Calculated properties

arsenic telluride (001)/indium monoselenide (0001) (P63/mmc) stack by r2SCAN+rVV10 -> work of separation 0.26 J/m^2, smallest cross-interface atomic separation 3.34 angstrom, interface dipole 0.01 eV
P-62m SrP(10-10) on P4mm BaTiO3(100) by r2SCAN+rVV10 -> work of separation 1.60 J/m^2, smallest cross-interface atomic separation 2.31 angstrom, interface dipole -1.08 eV
thulium (10-11) on top of AlInN2 (010) [wurtzite (10-10)] by r2SCAN+rVV10 with HSE06 band edges (remark: this method failed a lab check: a barrier's change between two metals on one substrate; 4f levels left out) -> n-type Schottky barrier height 0.11 eV, p-type Schottky barrier height 2.40 eV
PtCoO2 on top of gallium nitride (000-1) by r2SCAN -> specific interfacial energy -1.26 J/m^2
potassium azide (100)/SrZn2P2 (0001) stack by r2SCAN+rVV10 -> work of separation 0.47 J/m^2, smallest cross-interface atomic separation 2.21 angstrom, interface dipole -1.38 eV
InAs0.3125P0.6875/In0.6875Ga0.3125As0.6875P0.3125 on GaAs0.5Sb0.5(001) by HSE06 + spin-orbit coupling -> conduction band offset of In0.6875Ga0.3125As0.6875P0.3125 with respect to InAs0.3125P0.6875 -0.110 eV, valence band offset of InAs0.3125P0.6875 with respect to In0.6875Ga0.3125As0.6875P0.3125 -0.117 eV, calculated bandgap of InAs0.3125P0.6875 1.021 eV, calculated bandgap of In0.6875Ga0.3125As0.6875P0.3125 0.794 eV
P6/mmm NbB2(0001) on Amm2 BaTiO3(010) by r2SCAN+rVV10 with HSE06 band edges (remark: this method failed a lab check: a barrier's change between two metals on one substrate) -> n-type Schottky barrier height 0.16 eV, p-type Schottky barrier height 3.36 eV
Yb3Si5 on top of InGaP2 (001) by r2SCAN with HSE06 band edges (remark: this method failed a lab check: a barrier's change between two contacts on one III–V crystal; this method failed a lab check: a barrier's change between two nitrides or other such compounds on Si or Ge) -> n-type Schottky barrier height 0.18 eV, p-type Schottky barrier height 1.55 eV
Fm-3m HoAs(100) on P63/mmc Ti2InN(10-11) by r2SCAN+rVV10 -> work of separation 1.22 J/m^2, smallest cross-interface atomic separation 2.61 angstrom, junction contact potential 0.11 eV
ditantalum nitride (0001)/YIr2 (111) stack by r2SCAN+rVV10 -> work of separation 4.67 J/m^2, smallest cross-interface atomic separation 2.59 angstrom, junction contact potential 1.38 eV
film of sodium sulfide (110) on ScPdSb (110) by r2SCAN+rVV10 with HSE06 band edges -> valence band offset of Na2S with respect to ScPdSb -2.87 eV, conduction band offset of Na2S with respect to ScPdSb 0.32 eV
iridium (111) on top of SrZn2As2 (0001) by r2SCAN+rVV10 with HSE06 band edges (remark: this method failed a lab check: a barrier's change between two metals on one substrate) -> n-type Schottky barrier height 0.41 eV, p-type Schottky barrier height 0.68 eV
Pm-3m TmMg(100) on I4/mmm TiAl3(001) by r2SCAN+rVV10 -> work of separation 2.76 J/m^2, smallest cross-interface atomic separation 2.98 angstrom, junction contact potential -1.11 eV
film of gallium arsenide (110) on indium phosphide (110) by r2SCAN+rVV10 with dielectric-dependent hybrid r2SCAN band edges (remark: this method missed its lab check) -> conduction band offset of GaAs with respect to InP 0.19 eV; vs measured: the interface of InP with GaAs: conduction band offset 0.43 eV (in size)
gold (001)/baddeleyite-type zirconia (001) by r2SCAN+rVV10 (remark: this method failed a lab check: a work of adhesion's change between two substrates) -> work of separation 0.79 J/m^2, adhesion work (no more than twice the surface energy of the metal) 0.79 J/m^2, contact angle θ 116 °
film of magnesium chloride (0001) on HgCdTe2 (100) [zincblende (110)] by r2SCAN+rVV10 with HSE06 band edges -> valence band offset of MgCl2 with respect to HgCdTe2 -3.76 eV, conduction band offset of MgCl2 with respect to HgCdTe2 2.81 eV
Si0.5Ge0.5/Si(111) interface containing Li interstitials, areal density 0.65 × 10¹⁴ cm⁻² by r2SCAN (remark: the alloy is an ordered stand-in) -> impurity energy at the interface relative to the Si interior -0.04 eV, segregation energy from bulk Si0.5Ge0.5 0.02 eV
cubic cadmium sulfide (110)/germanium (110) stack, lattice match 3 by r2SCAN+rVV10 -> work of separation 1.26 J/m^2, min. cross-interface atomic distance 2.29 angstrom, interface dipole -0.01 eV
HfRu on top of AlGaSb2 (110) by r2SCAN -> specific interfacial energy 0.70 J/m^2
rubidium tetrachlorozincate (010)/tin telluride (110) stack by r2SCAN+rVV10 -> work of separation 0.26 J/m^2, smallest cross-interface atomic separation 3.04 angstrom, interface dipole -0.29 eV
film of gallium antimonide (110) on hafnium silicate (100) by r2SCAN+rVV10 with HSE06 band edges -> valence band offset of GaSb with respect to HfSiO4 4.61 eV, conduction band offset of GaSb with respect to HfSiO4 -2.07 eV
Lu3Si5 on top of boron phosphide (001) by r2SCAN with HSE06 band edges (remark: this method failed a lab check: a barrier's change between two contacts on one III–V crystal; this method failed a lab check: a barrier's change between two nitrides or other such compounds on Si or Ge) -> n-type Schottky barrier height 1.20 eV, p-type Schottky barrier height 0.75 eV
Fm-3m TiC(100) on C2/m As2Te3(001) by r2SCAN+rVV10 -> smallest cross-interface atomic separation 1.94 angstrom, interface dipole -0.07 eV
PbHf0.75Ge0.25O3/strontium zirconate heterojunction, coherently strained to (001)-oriented SrZrO3 by a dielectric-dependent hybrid + spin-orbit coupling -> valence band offset of PbHf0.75Ge0.25O3 with respect to SrZrO3 1.196 eV, calculated bandgap of PbHf0.75Ge0.25O3 3.407 eV, calculated bandgap of SrZrO3 5.925 eV